First-principles data

Crystal  Symmetry  Method  Atomic volume [Å^3/atom]
trigonal K2PbSnAs2  P3m1, no. 156  BLYP  36
rhombohedral CoPdNi3  R3m, no. 160  EAM (force field)  12
rhombohedral ZnS2C2O6F6  R-3, no. 148  HSE06+D3  13
monoclinic HfZrO  P2/m, no. 10  GGA-PBEsol  15
monoclinic Ag7AuAl2Sb  Cm, no. 8  GGA-PBEsol  17
monoclinic Ga3Al2P4Sb  C2, no. 5  r²SCAN  22
tetragonal RhNi3Al4  P4/mmm, no. 123  GGA-PBEsol  12
monoclinic Sr3Au4Cu2  C2/m, no. 12  GGA-PBEsol  24
cubic NiPdCuSn  F-43m, no. 216  GGA-PBEsol  14
V5Al2  C2/m  GGA-PBEsol  14
monoclinic Au5In  P2/m, no. 10  r²SCAN  18
monoclinic Ag5Zn2Ga4  C2/m, no. 12  SevenNet-l3i5 (machine-learned potential)  18